TM gives Ag1 Co1 Ru1 (P3m1) (same cell size and shape as RuIrCo) a total magnetic moment per atom of 0.49 μB per atom.